First-principles data

| compound | space group | case | theory | remark | result |
|---|---|---|---|---|---|
| AlInAg$_6$ | No. 148 | - | r2SCAN meta-GGA | - | cell parameter a 7.675 angstrom; cell parameter along the c axis 8.566 angstrom |
| NbRh8 | I4/mmm | (001) surface, 3.8 Å film | HSE06 hybrid DFT | doubtful: it includes the strain energy of another functional's geometry | surface energy σ 2.7 J/m^2 |
| FeY$_6$Te$_2$ | No. 189 | Cl on the Te site, 1 out of 6 | r2SCAN meta-GGA | - | average DOS within approximately ±0.4 eV of the Fermi level 0.849 states/eV per atom; spin polarisation in the vicinity of the Fermi level 2.89 %; cell spin magnetic moment 3.792 Bohr magnetons; highest spin moment of any atom 2.603 Bohr magnetons |
| (11$\bar{2}$0) Ba$_4$SSe$_3$ surface | No. 166 | film thickness 6.9 Å | GGA-PBEsol | - | surface energy σ 0.7 J/m^2 |
| V3Mo5N8 | P-3m1 | - | DFT-LDA | - | average DOS within approximately ±0.4 eV of the Fermi level 0.485 states/eV per atom |
| Cu$_3$Ir$_4$O$_{12}$ | No. 204 | - | HSE12 | - | average DOS within approximately ±0.4 eV of the Fermi level 0.341 states/eV per atom |
| ZnPt$_4$Co | No. 123 | - | PBEsol+SOC | - | average DOS within approximately ±0.2 eV of the Fermi level 0.767 states/eV per atom; highest spin moment of any atom 1.896 Bohr magnetons; maximum absolute local orbital moment 0.064 Bohr magnetons |
| P$_4$SeS$_5$ | No. 1 | - | r²SCAN+D3(BJ) | - | average electron effective mass 1.16 m_e |
| RuWTa$_4$ | No. 123 | - | PET-OMat-S (machine-learned potential) | - | ΔH$_f$ -0.2 eV/atom |
| ScY$_4$Se$_4$ | No. 87 | - | HSE06 hybrid DFT | - | theoretical band gap 0.0 eV |
| (100) Ni$_3$W surface | No. 139 | film thickness 7.1 Å | r2SCAN meta-GGA | - | average DOS within approximately ±0.2 eV of the Fermi level 0.635 states/eV per atom |
| Zr$_3$PAs | No. 63 | - | r²SCAN+D3(BJ)+SOC | - | average DOS within approximately ±0.4 eV of the Fermi level 0.555 states/eV per atom |
| Zn$_3$MgSSe$_3$ | No. 8 | Sb on the Mg site, 1 out of 4 | PET-OMat-S (machine-learned potential) | - | substitutional energy 3.9 eV |
| NbWTe4 | Cm | - | r²SCAN+D3(BJ) | - | average DOS within approximately ±0.2 eV of the Fermi level 0.465 states/eV per atom |
| Ru$_6$ScP$_4$ | No. 187 | neutral Ru-site vacancy (11-fold site), 33-atom supercell, referenced to the pure elements | r2SCAN meta-GGA | - | formation energy 1.5 eV |
| α-Nb$_2$C | No. 62 | W on the Nb site (site 2 of 2), 1 out of 16 | HSE06 hybrid DFT | - | average DOS within approximately ±0.4 eV of the Fermi level 0.232 states/eV per atom |
| HgCa$_2$Br$_6$ | No. 12 | 2D form, 2L | TASK | - | electron affinity 4.6 eV |
| scheelite-type USiO$_4$ | - | - | GGA-PBEsol | - | highest spin moment of any atom 1.667 Bohr magnetons |
| GaCr$_3$N | No. 166 | Cd on the Ga site, 1 out of 7 | DFT-LDA | - | average DOS within approximately ±0.4 eV of the Fermi level 1.102 states/eV per atom |
| SnZnAg$_2$S$_4$ | No. 82 | Pb on the Sn site, 1 out of 4 | PET-MAD-S 1.6 (machine-learned potential) | - | substitutional energy 1.1 eV |
| SnRh$_4$Sc$_5$ | No. 123 | - | r²SCAN+D3(BJ) | - | average DOS within approximately ±0.2 eV of the Fermi level 0.325 states/eV per atom |
| Pt$_4$Ti$_4$GeSi$_3$ | No. 121 | As on the Si site (site 2 of 2), 1 out of 6 | WC | doubtful: it includes the strain energy of another functional's geometry | substitutional energy 1.1 eV |
| Hf2CuGe2 | C2/m | (010) surface, 3.8 Å film | GGA-PBEsol | - | surface energy σ 1.9 J/m^2 |
| Zr$_6$SiGe$_5$ | No. 5 | - | PET-OMAD-S (machine-learned potential) | - | VRH shear modulus G 72.70 GPa; Young's modulus E in the Hill approximation 182.8 GPa; highest zone-center phonon frequency of the computed cell 337.6 cm⁻¹; ΔE$_{mix}$ vs. Cmcm ZrSi and Cmcm ZrGe 3.512 meV/atom; Poisson's ratio from the Hill-averaged bulk and shear moduli 0.258; speed of sound (longitudinal, polycrystalline) 5.577 km s⁻¹ |